Simulation summary

Compound  System  Theory  Remark  C_Q(¹⁷O) [MHz]  Quadrupolar asymmetry parameter ηQ
InGaZnO4 (amorphous, low density, 5.53 g/cm³)  O atom (bonded to 1 In and 2 Ga; 3.89 Å from the defect) at an O vacancy holding one H (charge +1; as H on metal; the missing O was bonded to 3 In and 1 Zn; nearest metals In at 1.8 Å, In at 2.5 Å, In at 2.8 Å, In at 2.9 Å and Zn at 3.0 Å)  DFT (r2SCAN)  such values missed their lab check; a learned potential made the glass  6.17  0.26